1. monoclinic HfO2 (space group P21/c), Li on Hf's site, net spin 1 μB at charge -2 and 0 μB at charge -3: DD-r²SCAN (remark: one charge is never the lowest (negative U); such values missed their lab check) vertical emission energy if radiative (electron capture at charge -2) 3.09 eV